Q: What does HSE06 ΔSCF on r2SCAN+rVV10 geometries give for a surface Ga atom (bonded to 3 N, and to N of the adsorbate; 1.8 Å below the adsorbate-free surface's top heavy atom) beside the adsorbed product of the step NH2* + N2H4 → NHNH2* + NH3 on GaN(10-10), with one NH2 on each top Ga and one H on each top N (coverage 1.01 per nm²) (remark: its lab check passed, but had no case like this; its calibration, in a metal, may not carry over; the product may have lower forms)?
A: The binding energy E_b of the gallium 2p3/2 level with respect to the vacuum level of the surface without adsorbates (calibrated to one measured line) is 1121.20 eV.

Task: estimate the r2SCAN ΔSCF on r2SCAN+rVV10 geometries result for a surface Ga atom (bonded to 3 O, and to C of the adsorbate; 0.1 Å above the adsorbate-free surface's top heavy atom) beside reacted GaMe3 (split into C2H6Ga (on O) and CH3 (on Ga)) on bare β-Ga2O3(010) (coverage 0.73 per nm²) (remark: its lab check passed, but had no case like this; the surface is metastable, as it has a lower form; its calibration, in a metal, may not carry over; other products may be lower).
Answer: binding energy E_b of the gallium 2p3/2 level with respect to the vacuum level of the surface without adsorbates (calibrated to one measured line) 1122.64 eV

Task: estimate the r2SCAN ΔSCF on r2SCAN+rVV10 geometries result for a surface Ga atom (bonded to 3 As, and to N of the adsorbate; 0.6 Å below the adsorbate-free surface's top heavy atom) beside intact adsorbed N2H4 on bare In0.5Ga0.5As(110) (coverage 0.69 per nm²) (remark: its lab check passed, but had no case like this; the alloy is an ordered stand-in; its calibration, in a metal, may not carry over).
Answer: binding energy E_b of the gallium 2p3/2 level with respect to the vacuum level of the surface without adsorbates (calibrated to one measured line) 1121.76 eV